Calculated properties

Sr3Pd7Pt2 (space group R-3m) was studied in r2SCAN, where its reflectance (450 nm) equals 52 %, its reflectance (550 nm) equals 57 %, its reflectance (633 nm) equals 56 % and its reflectance (650 nm) equals 56 %. La3Pd3Al (space group Cmcm) was studied in r2SCAN, where its reflectance (450 nm) equals 41 %, its reflectance (550 nm) equals 57 %, its reflectance (633 nm) equals 62 % and its reflectance (650 nm) equals 62 %. GaTi₅ (space group P6̄2m, hexagonal) was studied in r2SCAN, where its reflectance (450 nm) equals 57 %, its reflectance (550 nm) equals 55 %, its reflectance (633 nm) equals 59 % and its reflectance (650 nm) equals 60 %. Within r²SCAN+rVV10, Ca₄NSb₂ (space group I4/mmm, tetragonal) is found to have a reflectance (450 nm) of 25 %, a reflectance (550 nm) of 17 %, a reflectance (633 nm) of 10 % and a reflectance (650 nm) of 9 %. Within r2SCAN, Mg₂Pt₉Zr (space group P4/mmm, tetragonal) is found to have a reflectance (450 nm) of 69 %, a reflectance (550 nm) of 61 %, a reflectance (633 nm) of 56 % and a reflectance (650 nm) of 55 %. ZrRu2Zn (space group P4/mmm) was studied in r2SCAN, where its reflectance (450 nm) equals 48 %, its reflectance (550 nm) equals 39 %, its reflectance (633 nm) equals 38 % and its reflectance (650 nm) equals 40 %. Within r2SCAN, CuPdPt₂ (space group R3̄m, rhombohedral) is found to have a reflectance (450 nm) of 64 %, a reflectance (550 nm) of 70 %, a reflectance (633 nm) of 72 % and a reflectance (650 nm) of 73 %. PtTa₃V₈ (space group R3m, rhombohedral) was studied in r2SCAN, where its reflectance (450 nm) equals 57 %, its reflectance (550 nm) equals 61 %, its reflectance (633 nm) equals 61 % and its reflectance (650 nm) equals 61 %.